Calculated properties

tetragonal CoPd4Pt4 in I4/mmm
functional: r2SCAN meta-GGA
electrons per atom (filled shells, Co 3d): 7.5
band centre from the Fermi level (filled shells, Co 3d): -2.78 eV
electrons per atom (filled shells, Pd 4d): 9.2
band centre from the Fermi level (filled shells, Pd 4d): -2.85 eV
electrons per atom (filled shells, Pt 5d): 9.0
band centre from the Fermi level (filled shells, Pt 5d): -3.24 eV

Cs3Tl3PbBr8 in R-3m
functional: r2SCAN+rVV10
electrons per atom (filled shells, Cs 5p): 6.0
band centre from the valence band top (filled shells, Cs 5p): -7.08 eV
electrons per atom (filled shells, Tl 6s): 2.0
band centre from the valence band top (filled shells, Tl 6s): -3.21 eV
electrons per atom (filled shells, Tl 6p): 0.8
electrons per atom (filled shells, Pb 6s): 2.0

hexagonal Al3EuPd2 in P6/mmm
functional: r2SCAN meta-GGA
electrons per atom (filled shells, Al 3p): 2.1
band centre from the Fermi level (filled shells, Al 3p): -3.19 eV

rhombohedral AcBr6KNa2 in R3
functional: r2SCAN+rVV10
electrons per atom (filled shells, K 3p): 6.0
band centre from the valence band top (filled shells, K 3p): -11.42 eV
electrons per atom (filled shells, Ac 6d): 1.6
electrons per atom (filled shells, Ac 5f): 0.4
band centre from the valence band top (filled shells, Ac 5f): -0.64 eV
electrons per atom (filled shells, Br 4p): 5.5

orthorhombic CaMnSb3 in Pbcm
functional: r2SCAN meta-GGA
electrons per atom (filled shells, Mn 3d): 5.6
band centre from the Fermi level (filled shells, Mn 3d): -3.21 eV
electrons per atom (filled shells, Sb 5s): 1.8
band centre from the Fermi level (filled shells, Sb 5s): -9.32 eV
electrons per atom (filled shells, Sb 5p): 3.8
band centre from the Fermi level (filled shells, Sb 5p): -2.79 eV

Se in Cc
functional: r2SCAN+rVV10
electrons per atom (filled shells, Se 4p): 4.1
band centre from the valence band top (filled shells, Se 4p): -3.02 eV

tetragonal Ga4Ir5Mn in P4/mmm
functional: r2SCAN meta-GGA
electrons per atom (filled shells, Ga 4p): 2.2
band centre from the Fermi level (filled shells, Ga 4p): -5.40 eV

HfTi2Ni3PdAs4 in Pm
functional: r2SCAN meta-GGA
electrons per atom (filled shells, Pd 4d): 9.1
band centre from the Fermi level (filled shells, Pd 4d): -4.17 eV
electrons per atom (filled shells, As 4s): 1.6
band centre from the Fermi level (filled shells, As 4s): -12.25 eV
electrons per atom (filled shells, As 4p): 3.8
band centre from the Fermi level (filled shells, As 4p): -4.45 eV